Calculated properties

When the Cu interstitial in Nb$_{2}$N (space group P$\bar{3}$1m) is calculated with optB86b-vdW on r2SCAN geometries (remark: not checked against measurements), the impurity formation energy of Cu with μ_Cu = E$_{bulk}$(Cu) is 3.95 eV. We ran r2SCAN+rVV10 on BH$_{3}$ adsorbed on Cl-terminated Si(100)-(2×1) with one Cl per dimer atom (molecularly adsorbed at 0.85 per nm²) (remark: not checked against measurements; at best metastable, as a reacted form is lower in r2SCAN+rVV10) and found that its adsorption energy referenced to half a gas-phase B$_{2}$H$_{6}$ molecule is 0.74 eV. We ran PBE0-D3(BJ)//ωB97X-D3(BJ) on gaseous AgCl(NH3) (name: amminechlorosilver) (remark: not checked against measurements) and found that its VIE is 9.09 eV, its first adiabatic ionization energy is 9.08 eV, its vertical electron affinity is 0.49 eV, its EA_ad (anion is a loosely bound fragment complex) is 0.56 eV and its VDE of the anion (dissociated into weakly bound fragments) is 1.86 eV. When the reaction Ta(NtBu)(NMe2)3 → C10H26N4Ta* + H* (by C-H scission; Ta(NtBu)(NMe2)3 = (tert-butylimido)tris(dimethylamido)tantalum) at a full inhibitor layer of butanethiol (bound by BuSH → C4H9* + S* + ½ H2; 2.7 per nm²), less one molecule per cell, on bare W(110) (1.48 nm² cell, gas at 10 Pa) is calculated with transition-state theory on optB88-vdW//r2SCAN+rVV10 (remark: not checked against measurements; an unconfirmed saddle; the inhibitors move aside, over an unknown barrier; with estimated vibrations), the Arrhenius activation energy for reaction from the adsorbed state (250 °C) is 0.76 eV, the common logarithm of the forward reaction rate coefficient (per second, from the adsorbed state) at 250 °C is 5.9, the log10 of the reverse rate constant in s⁻¹ at 250 °C is -0.9 and the log10 γ (γ = reaction probability per collision) at 250 °C is -7.8. When a single Ru impurity atom in glassy SiOₓ with x = 1.5 (charge state 0, averaged over the lowest-energy site in each cell) is calculated with r2SCAN meta-GGA (remark: this method missed its lab check; the glass is a bond-switching model), the NN distance around Ru is 2.13 Å. We ran DFT (PBEsol) on TiO$_{2}$ anatase ((001) film strained 50% of the way to the lattice of SrVO3, space group I41/amd, the ideal anatase cell's axes a ≤ b) (remark: the same calculation in PBEsol on the r2SCAN+rVV10 structure missed its lab check) and found that its aa component of the electronic dielectric tensor is 6.87, its high-frequency dielectric constant along b is 6.87 and its ε$_{∞}$ (E ∥ c) is 6.32. When gaseous GeMe3(OAc)⁻ (doublet, in loosely held pieces, anion of: (acetato)trimethylgermane) is calculated with ωB97X-D3(BJ) (remark: the ion is at best metastable), the net Hirshfeld charge on the Ge atom is 0.23 e and the Hirshfeld spin on Ge is 0.71. When Ca$_{5}$Ir (space group Pnma) (r²SCAN geometry, c < a < b setting) is calculated with r2SCAN meta-GGA, the ballistic-limit conductance per cross-sectional area, current crossing the (111) plane is 0.248 ×10¹⁵ S/m². When Mn on Ga's site in InGaZnO4 (space group P2/m) (Ga and Zn ordered in rows, charge 0, spin 2, about Cs symmetry, nucleus: Zn with 4 O at 1.97 to 2.03 Å, 3.13 Å from the atom with the most spin, mean of 2 alike) is calculated with PBEsol on HSE06 geometries (remark: the isotropic part lacks core polarization), the isotropic part of the zinc-67 hyperfine coupling is 2.92 MHz and the Zn-67 anisotropic HFCC A$_{dip}$ (A∥ = A$_{iso}$ + 2A_dip) is 0.17 MHz. We ran HSE06 hybrid DFT on H interstitial in an electrode/dielectric/electrode stack of amorphous HfO$_{2}$ between Ti$_{3}$AlC(001) (z = 9.2 Å from the electrode's outer plane, interface 1, within a-HfO$_{2}$, 7.2×10¹³ cm⁻²) (remark: one site in one model; includes a wider rearrangement of the stack; run without spin; only one void was searched; not checked against measurements) and found that its defect formation energy at the electrode Fermi level, referenced to H$_{2}$ molecules is -0.20 eV. We ran HSE06 on r2SCAN geometries on an O atom (bonded to 2 In and 1 Zn; to 2 In, 1 Ga and 1 Zn without the defect; 2.34 Å from the defect) at an O vacancy holding one H (charge -1; as H on metal; the missing O was bonded to 3 In and 1 Zn; nearest metals Zn at 1.7 Å, In at 2.1 Å, In at 2.4 Å, In at 2.5 Å and In at 3.5 Å) in a-InGaZnO (In:Ga:Zn = 3:1:2) (remark: such values missed their lab check; a learned potential made the glass; it may ionize in a larger cell; metals trap two of the electrons, and in HSE06 such forms are almost never as stable as charge +1) and found that its C_Q(¹⁷O) is -2.56 MHz. When the etch step (*O)2Si(OH)2 + HF(g) + HF(g) → (*O)SiF(OH)2 + *OH + HF(g) (HF breaking the Si-O back bond, with a second HF as the proton's relay) on hydroxylated low-quartz SiO$_{2}$(0001) with 9.7 geminal Si-OH per nm² (surface area of 1.44 nm² per cell) is calculated with r2SCAN+rVV10 (remark: this method missed its lab check on barriers; a higher saddle may lie on the way; a lower path may exist; the saddle covers only a later part of the step; the saddle covers only part of the step), the backward barrier from the adsorbed product state is 0.71 eV. We ran HSE06+D3(BJ)//r2SCAN+rVV10 on Ni_2/1T-HfS$_{2}$ (monolayer) (most favorable adsorption geometry found, cluster unreacted with the surface) (remark: the same calculation in r2SCAN+rVV10 missed its lab check) and found that its binding energy per atom relative to isolated adatoms (positive = bound) is -0.44 eV, its ΔE for detaching one adatom to infinite separation on the surface is -0.88 eV and its E$_{b}$/n relative to isolated gas-phase atoms (positive = bound) is 2.91 eV. We ran r2SCAN ΔSCF on HSE06+D3(BJ) geometries on a Hf atom (bonded to 7 O at 2.03 to 2.30 Å; 2.3 Å into the amorphous HfO2 from the interface) in a stack of amorphous HfO$_{2}$ on single-layer WS$_{2}$ (remark: atoms' shifts narrowly missed their lab check; one small model of the interface; the frozen core made Hf's shifts 21% too large in test molecules) and found that its core-level shift (CLS) of Hf 4f from its mean binding energy at interior sites of the amorphous HfO$_{2}$ is 0.08 eV. When a slab model of the orthorhombic Pca21 ZrO$_{2}$ (011) surface (free-standing, 8 cation layers) (polar c axis, coverage of 3 H$_{2}$O per 38 Å² on each face) is calculated with r2SCAN+rVV10 (remark: not checked against measurements; sensitive to the arrangement of H; the k-mesh can miss a band edge), the bulk-referenced electron affinity (positive polarization face) is 1.28 eV and the χ (bulk CBM, P⁻ surface) is 3.34 eV. We ran ωB97X-D3(BJ) on gaseous RuCp(CO)2 (name: dicarbonyl(cyclopentadienyl)ruthenium) and found that its net Hirshfeld charge on the Ru atom is 0.25 e, its Hirshfeld charge on the Cp ligand is -0.05 e, its Hirshfeld fragment charge of each CO ligand is -0.10 e, its Hirshfeld spin on Ru is 0.72, its total Hirshfeld spin population of the C5H5 fragment is 0.13 and its Hirshfeld spin population on each CO ligand is 0.08. When the reaction SiBrI* → SiBr* + I* on Si-terminated TiSi(210) (axes b < c < a) is calculated with optB88-vdW//rev-vdW-DF2 (remark: not checked against measurements), the reaction energy with each species adsorbed separately is 0.10 eV. When the reaction CF$_{3}$CH=CF$_{2}$(g) + e⁻ → CF$_{3}$CCF$_{2}$(g) + H⁺(g) + 2e⁻ (parent molecule: 1,1,3,3,3-pentafluoropropene) is calculated with B2GP-PLYP-D3(BJ)//ωB97X-D3(BJ) (remark: this method's mean absolute error is over its lab check's limit), the thermochemical threshold at 0 K is 18.59 eV. We ran HSE06 on r2SCAN geometries on a Ga atom (bonded to 4 O; 3.30 Å from the defect) at interstitial H (charge -1; as a hydroxyl; nearest metals Ga at 2.3 Å, Zn at 2.5 Å, Zn at 2.8 Å, Zn at 2.9 Å and Zn at 3.0 Å) in amorphous Ga-Zn mixed oxide with a molar Ga-to-Zn ratio of 1:1 (remark: such values missed their lab check; a learned potential made the glass; metals trap two of the electrons, and in HSE06 such forms are almost never as stable as charge +1; includes a lasting rearrangement of the glass) and found that its ⁷¹Ga C_Q is -17.7 MHz. We ran RPBE//rev-vdW-DF2 on CoH(PF$_{3}$)$_{4}$* dissociation to Co(PF$_{3}$)$_{4}$* + H* on the CoAl(110) surface exposing both Al and Co and found that its E$_{TS}$ − E(gas-phase reactant) is 1.09 eV. When the L12 Al3Sc(111) / 11 atomic planes of N-terminated rock-salt TiN(111) / L12 Al3Sc(111) junction (stacked bottom to top, 1:4:1 surface unit cells, max. strain 2.3%, parallel close-packed directions, aligned electrodes) is calculated with r2SCAN meta-GGA (remark: this method missed its lab check; an idealized interface), the adhesive work between TiN and the Al$_{3}$Sc above it is 4.55 J/m2. We ran ωB97M-V//ωB97X-D3(BJ) on gaseous FeOF (name: fluorooxoiron) (remark: not checked against measurements) and found that its VDE (anion) is 2.66 eV. When the gas-phase abstraction GeH4 + H → GeH3 + H2 is calculated with PW6B95-D3(BJ)//ωB97X-D3(BJ), the enthalpy of reaction at 298 K is -76.1 kJ/mol. We ran PBE0-D3(BJ) on the gas-phase reaction Hf(NEtMe)4 + H2O → Hf(NEtMe)3(OH) + HNEtMe (remark: not checked against measurements; the reactants first form a complex; the barrier from the reactants' complex may be much higher) and found that its H$_{TS}$ − ΣH(separated reactants) at 298 K, one step is -22.2 kJ/mol and its ΔS‡ (298 K, 1 bar), one step, relative to separated reactants is -164 J/(mol K). We ran r2SCAN meta-GGA on an O atom (bonded to 1 In and 3 Zn; 3.94 Å from the defect) at interstitial H (charge +1; as a hydroxyl; nearest metals Zn at 2.4 Å, Zn at 2.5 Å, Zn at 2.5 Å, Zn at 2.6 Å and Ga at 2.8 Å) in amorphous In-Ga-Zn oxide (In:Ga:Zn = 1:3:6) (remark: such values missed their lab check; a learned potential made the glass) and found that its C_Q(¹⁷O) is -3.57 MHz and its η$_{Q}$ is 0.09. We ran r2SCAN ΔSCF on HSE06 geometries on an N atom (bonded to 3 Si at 1.74 to 1.79 Å; 2.7 Å into the amorphous Si3N4 from the interface) in a stack of SiO2 on Si3N4 (model 2) (remark: atoms' shifts narrowly missed their lab check; one small model of the interface) and found that its core-level shift (CLS) of N 1s from its mean binding energy at interior sites of the amorphous Si$_{3}$N$_{4}$ is 0.21 eV. When a Pt substitutional on Al in CsCl-type NiAl is calculated with r2SCAN meta-GGA (remark: not checked against measurements), the relaxation volume is 2.7 Å3, the rate of change of formation energy with (001) in-plane biaxial tensile strain is -22 meV/% and the strain coefficient of the formation energy for uniaxial stress along [100], tension positive is -7 meV/%. We ran B2GP-PLYP-D3(BJ)//ωB97X-D3(BJ) on the Sn(OH)2⁻ + H dissociation channel of electron attachment to an isolated SnH(OH)2 molecule (remark: not checked against measurements) and found that its thermochemical threshold at 0 K is 0.29 eV. We ran PBE0-D3(BJ)//ωB97X-D3(BJ) on an intermediate minimum on the potential energy surface for the gas-phase ligand exchange YCl$_{3}$ + AlH$_{3}$ → YHCl$_{2}$ + AlH$_{2}$Cl (spin multiplicity 1, containing both the breaking and the forming bonds) (remark: not checked against measurements) and found that its ΔH(298 K) relative to separated reactants is -152.1 kJ/mol. We ran CCSD(T)//ωB97X-D3(BJ) on the gas-phase dissociative electron attachment e⁻ + 1,3-C4H6 → CH2CHCCH2⁻ + H (parent molecule: 1,3-butadiene) (remark: not checked against measurements) and found that its thermochemical threshold at 0 K is 3.56 eV. We ran r2SCAN with HSE06 band edges on a Mn substitutional on Sn in rutile SnO$_{2}$ (dopant-favourable growth limit, (Δμ_Mn, Δμ_Sn) = (-4.02, -3.41) eV with respect to the elements) (remark: not checked against measurements) and found that its defect formation energy of the 0 charge state for E$_{F}$ at the valence band edge is 0.66 eV, its defect formation energy of the -1 charge state for E$_{F}$ at the valence band edge is 3.70 eV and its defect formation enthalpy with the Fermi energy at midgap is 0.66 eV. We ran harmonic transition-state theory on optB88-vdW//rev-vdW-DF2 on loss of one Br atom from adsorbed SiBrCH3 to the surface, forming SiCH3* and Br*, on Si-terminated MoSi2(112) in the tetragonal phase (remark: the same calculation in rev-vdW-DF2 missed its lab check on barriers; the surface itself rearranges) and found that its lg(k$_{rev}$/s⁻¹) at 300 °C, site-normalised, unit coverages is 8.1.